| Formula | Symmetry | System | Functional | Remark | Result |
|---|---|---|---|---|---|
| hafnium zirconium oxide HfZrO4 | Pc, no. 7 | H_i-Ta_Hf pair, net spin 1 μB at charge -1 and 0 μB at charge -2, in a metastable form at charge -1 | HISS + one-dimensional multiphonon theory with HSE06 coupling | a lower electronic state was found; such values missed their lab check badly, and real capture can be far faster | σ_n (direct multiphonon, 300 K, q = -1) 1.4e-16 cm² |
| fluorinated wurtzite ZnO(0001), with 5.6 bridging F per nm² | - | etch step *ZnF + HF(g) → *ZnF-F + H (on 1 O), where F is shared with Zn and Zn (HF splitting its H-F bond), at a site with one Zn that starts bonded to O at 1.93, O at 1.93, O at 1.94 and F at 2.07 Å, 1.08 nm² cell | rev-vdW-DF2//r2SCAN+rVV10 | not checked against measurements; the polar slab has an unscreened field | adsorption energy E_ads before reaction (negative = exothermic) -0.90 eV; energy of reaction (infinitely separated reactants to product) -0.14 eV |
| Si2CN4 | Aea2 | La on Si's site, with chemical potentials relative to the elements of -5.03 eV for La and -2.98 eV for Si | r2SCAN with HSE06 band edges | the host itself is unstable; the chemical potentials are unsure; not converged with the cell's size; not checked against measurements | E_form at the VBM (q = +2) 3.60 eV; E_form at the VBM (q = -1) 5.16 eV; E_form at the VBM (q = -2) 10.54 eV; defect formation enthalpy with the Fermi energy at midgap 2.27 eV |
| diffusion of the Ni vacancy along the Σ5 (310)[001] symmetric tilt grain boundary in fluorite NiSi2 | - | - | PBEsol | not checked against measurements | segregation energy referenced to the identical defect in bulk NiSi2 (negative values favor segregation) -0.88 eV |
| reaction Ni(tmeda)* → Ni* + tmeda* on Al-terminated Ni2Al3(10-11) | - | tmeda: tetramethylethylenediamine | rev-vdW-DF2 | this method missed its lab check; the surface itself rearranges | transition-state energy relative to the adsorbed reactant 1.31 eV |
| aqueous equilibrium [Cu(CN)2(H2O)]⁻ + CN⁻ ⇌ [Cu(CN)3]²⁻ + H2O | - | ligand, in any protonation state: cyanide | r2SCAN-D4/SMD//B3LYP-D4 with no outer waters | the same calculation in ωB97M-V/SMD missed its lab check; the method's mean absolute error on like measurements is 10.1 log units | base-10 logarithm of the binding constant K at 25 °C 9.4 |
| amorphous oxide of In and Ga in the atomic ratio 1:2 | - | Ga atom (bonded to 4 O; 2.62 Å from the defect) at interstitial H (charge -1; as H on metal; nearest metals In at 1.8 Å, Ga at 1.9 Å, Ga at 2.6 Å, In at 2.7 Å and Ga at 3.2 Å) | r²SCAN | not checked against measurements; a learned potential made the glass; usually not the lowest form at this charge; without the cell's charged background, about 0.2 eV higher per unit of positive charge; with the core hole its sign may differ | Ga 1s binding energy shift in the initial-state approximation, relative to the Ga mean in the pristine film -0.01 eV; initial-state contribution to the Ga 1s binding energy shift, referenced to the same atom with no defect present 0.05 eV |
| HI* → H* + I* on RhAl(110) (Al/Rh-terminated) with 7.9 P/nm² preadsorbed | - | 1.01 nm² cell | r2SCAN+rVV10//rev-vdW-DF2 | the same calculation in rev-vdW-DF2 missed its lab check on clean surfaces' barriers; the surface itself rearranges; the layer rearranges into a lower form than its reference; the layer has a lower arrangement that the search missed; the search may have missed a lower arrangement of the layer; the products may have a lower form, or attract; no saddle, as the path falls straight to the products; a reactant or product has no intact minimum | energy of the highest point on the proposed reaction path with respect to the isolated adsorbed products 0.42 eV |
| α-Al2O3 | - | La_Al-Cl_O pair, charge 0, spin 1/2, about C1 symmetry, nucleus: Cl with 3 Al at 2.13 to 2.25 Å and 1 La at 2.61 Å, part of the defect, 2.61 Å from the atom with the most spin | DD-PBE0 on HSE06 geometries | this charge is never the stable one; the isotropic part lacks core polarization | ³⁵Cl isotropic hyperfine coupling constant -4.41 MHz; ³⁵Cl dipolar hyperfine constant T (A∥ = a_iso + 2T) -0.68 MHz |
| Si | Fd-3m, no. 227 | interstitial Si at the full screw dislocation core, Burgers vector 1/2⟨110⟩, line along ⟨110⟩, core structure: glide set, reconstructed with a double period, one defect per 15.4 Å of line | HSE06 on r2SCAN geometries | not checked against measurements | equilibrium charge state q at the dislocation core for E_F = E_VBM + E_g/2 0.00 e; most stable charge state in the bulk with the Fermi level at mid-gap 2 e; (0/-1) transition level above the bulk valence band maximum for the defect at the dislocation core 0.80 eV; bulk defect level (+2/+1) above E_v 0.70 eV; bulk defect level (+1/0) above E_v 0.76 eV; bulk defect level (0/-1) above E_v 0.96 eV |
| amorphous oxide of In and Ga in the atomic ratio 1:1 | - | O atom (bonded to 3 In at 2.10 to 2.14 Å), defect-free, quenched sample 7 | r2SCAN with semicore states | such values missed their lab check; a learned potential made the glass | ¹⁷O quadrupolar coupling constant C_Q 5.26 MHz |
| zinc blende AlN co-doped with 16.7% In and 16.7% La on the cation sites | - | stress-free, one quasi-random Al32In8La8N48 cell | LDA | not checked against measurements; sensitive to the k-mesh or electronic state | energy relative to the wurtzite phase 30.4 meV per formula unit |
| ligand substitution [TiO(H2O)5]²⁺ + C10H16N2O8 ⇄ [Ti(C10H14N2O8)(H2O)2]²⁺ + 4 H2O in aqueous medium | - | ligand, in any protonation state: ethylenediaminetetraacetate | ωB97M-V/C-PCM//B3LYP-D4 with no outer waters | not checked against measurements, and ωB97M-V/SMD's mean absolute error on binding constants is 9.3 log units | decimal logarithm of the equilibrium constant K at 25 °C 13.9 |
| bond-breaking step HCOOH* → CHOH* + oxygen adatom on molybdenum (321) with a preadsorbed N(CH3)2 density of 3.6 nm⁻² | - | 1.11 nm² cell | harmonic transition-state theory on optB88-vdW//rev-vdW-DF2 | the same calculation in rev-vdW-DF2 missed its lab check on clean surfaces' barriers; an adsorbed state may be short-lived | log10 of the reverse rate coefficient in s⁻¹ per surface site at 300 °C, for unit coverages of the reacting species 0.3 |
| ZnTe (F-43m) with P on 3.12% of the Te sites (5.6×10²⁰ cm⁻³) | - | periodic array of neutral dopants, at the undoped r2SCAN+rVV10 lattice, no spin-orbit coupling | TASK on r2SCAN geometries | not checked against measurements | L-valley energy relative to the conduction band minimum in the undoped host 0.259 eV; shift of the L-point conduction band valley relative to E_C after doping 0.021 eV |
| bare monoclinic HfO2(-111) slab | - | one impact of a neutral 25 eV Ne atom, incident along the normal, on a line that passes 0.80 Å from O 1.2 Å below the top and 1.59 Å from Hf 1.2 Å below the top, slab at 0 K, depths below the host's highest atom, negative above it | r2SCAN molecular dynamics | one trajectory, not a mean | depth z of the projectile 0.8 fs into the simulation -2.42 Å; depth z of the projectile 5 fs into the simulation -1.77 Å; depth z of the projectile 9.2 fs into the simulation -1.12 Å; depth z of the projectile 13.5 fs into the simulation -0.47 Å; depth z of the projectile 18.3 fs into the simulation 0.16 Å; depth z of the projectile 19.4 fs into the simulation 0.28 Å |